Calculated properties

compound  symmetry  case  theory  calculated band-gap energy [eV]
ordered Cd$_2$Sn$_{0.5}$Si$_{0.5}$O$_4$  I$\bar{4}$, no. 82  +1.5% uniaxial strain along [001]  HSE06@PBE  2.48
ordered Si$_{0.5}$Ge$_{0.375}$Sn$_{0.125}$  Pm, no. 6  -2% biaxial strain in the (001) plane  RPBE  0.00